Simulation summary

non-polar orthorhombic Pbcn phase of HfO2 doped with strontium on 3.12% of the cation sites, with compensating vacancies on 1.56% and uncompensated vacancies on 1.56% of the O sites, no applied stress, one SQS realization with cell contents Hf31SrO62 / r2SCAN+rVV10 / effective coordination number of Sr: 5.8 / mean bond length of Sr: 2.451 Å / effective coordination number of Hf: 5.7 / mean bond length of Hf: 2.077 Å / effective coordination number of O: 2.9 / mean bond length of O: 2.079 Å